DFT results

BaNiN [Pnma] by DFT (PBEsol) => shear modulus 24 GPa, modulus of elasticity 64 GPa
Ba2AsI [R-3m] by r2SCAN meta-GGA => shear modulus 15 GPa, modulus of elasticity 37 GPa
Na₃CrO₄ [#62] by r2SCAN+U => shear modulus 16 GPa, modulus of elasticity 43 GPa
Fe₂Rh [#51] by r2SCAN meta-GGA => shear modulus 106 GPa, modulus of elasticity 271 GPa
FeGaO₃ [#194] by r2SCAN+U => shear modulus 66 GPa, modulus of elasticity 178 GPa
CsAg₂Fe₃F₁₂ [#1] by r2SCAN meta-GGA => shear modulus 15 GPa, modulus of elasticity 38 GPa
SrSn₂ [#166] by DFT (PBEsol) => shear modulus 22 GPa, modulus of elasticity 56 GPa
Cu₃Ir₄O₁₂ [#204] by r2SCAN+U => shear modulus 88 GPa, modulus of elasticity 236 GPa
Mo₅O₁₄Cl₂ [#8] by r2SCAN+rVV10 => shear modulus 32 GPa, modulus of elasticity 75 GPa
InOsO4 [P2/c] by r2SCAN meta-GGA => shear modulus 75 GPa, modulus of elasticity 200 GPa
Mn₂SiC [#166] by r2SCAN meta-GGA => shear modulus 109 GPa, modulus of elasticity 274 GPa
Co₂Be₂H [#123] by r2SCAN meta-GGA => shear modulus 125 GPa, modulus of elasticity 311 GPa
Pt₂FeGa [#139] by r2SCAN meta-GGA => shear modulus 70 GPa, modulus of elasticity 190 GPa
cubic Ca₂Sn [#225] by r2SCAN meta-GGA => shear modulus 23 GPa, modulus of elasticity 57 GPa
Rh₄AsTe₃ [#25] by r2SCAN meta-GGA => shear modulus 37 GPa, modulus of elasticity 102 GPa
CrTeI [#11] by r2SCAN+rVV10 => shear modulus 15 GPa, modulus of elasticity 37 GPa
ZnAl₂S₄ [#36] by r2SCAN meta-GGA => shear modulus 13 GPa, modulus of elasticity 33 GPa
Fe₂GaCrO₆ [#8] by r2SCAN meta-GGA => shear modulus 69 GPa, modulus of elasticity 184 GPa
zircon-type ScVO₄ [#141] by r2SCAN meta-GGA => shear modulus 47 GPa, modulus of elasticity 129 GPa
KFe2Ti4O11(OH) [C2/m] by r2SCAN+U => shear modulus 54 GPa, modulus of elasticity 139 GPa
CsCuHfS₃ [#63] by r2SCAN meta-GGA => shear modulus 30 GPa, modulus of elasticity 73 GPa
Ti2C [Fd-3m] by r2SCAN meta-GGA => shear modulus 81 GPa, modulus of elasticity 206 GPa
Ca2YSe [P4/nmm] by r2SCAN meta-GGA => shear modulus 18 GPa, modulus of elasticity 45 GPa
FeCo2Rh2 [P4/m] by r2SCAN meta-GGA => shear modulus 66 GPa, modulus of elasticity 179 GPa
ReTc₃ [#223] by DFT (PBEsol) => shear modulus 67 GPa, modulus of elasticity 189 GPa
full-Heusler Fe₂TiSi by r2SCAN meta-GGA => shear modulus 171.4 GPa, modulus of elasticity 419 GPa
ordered Cs₀.₅Rb₀.₅AgNO₃F [#187] by r2SCAN meta-GGA => shear modulus 6 GPa, modulus of elasticity 18 GPa
TiNbAsSe [Pmc21] by DFT (PBEsol) => shear modulus 69 GPa, modulus of elasticity 178 GPa
PbZn₂O₄ [#74] by r2SCAN meta-GGA => shear modulus 55 GPa, modulus of elasticity 147 GPa
CsZr₃F₁₃ [#164] by r2SCAN+rVV10 => shear modulus 25 GPa, modulus of elasticity 64.2 GPa
Mn₅FeIr₂ [#123] by r2SCAN meta-GGA => shear modulus 92 GPa, modulus of elasticity 231 GPa
ordered PtGe₀.₅Si₀.₅ [#31] by r2SCAN meta-GGA => shear modulus 66 GPa, modulus of elasticity 176 GPa